Compound & System & Theory & Remark & Lower bound on the transition state's imaginary frequency [cm-1] \\
\hline
(101) surface of α-cristobalite SiO$_2$ with a single-silanol density of 4.9 nm⁻² & etch step (*CH2)SiF(CH3)2 + HF(g) + H2O(g) → *CH3 + H2O(g) + SiF2(CH3)2(g) (HF breaking the last Si-C back bond, with H2O as the proton's relay), 1.63 nm² cell & r2SCAN+rVV10 & - & 668 \\
Ge(111), with one H on each top Ge atom & etch step (*Ge)SiH3 + H2O(g) → *GeH + SiH3(OH)(g) (H2O breaking the last Si-Ge back bond), 1.25 nm² cell & r2SCAN+rVV10 & so low a frequency is only rough & 171 \\
bare InP(110) & reaction As(CH3)3(g) → As(CH3)2* + CH3* (dissociative adsorption; As(CH3)2 goes to the P atom and CH3 to the In atom) at two bonded surface atoms (bare In and bare P), 1.47 nm² cell & r2SCAN+rVV10 & so low a frequency is only rough & 184 \\
clean β-Ga$_2$O$_3$(010) surface & etch step PF3(g) → F (on 2 Ga) + PF2 (on 1 Ga and 1 O), with the surface's Ga-O parted (PF3 breaking its P-F bond), 1.37 nm² cell & r2SCAN+rVV10 & the saddle covers only a later part of the step; the surface is metastable, as it has a lower form; so low a frequency is only rough & 141 \\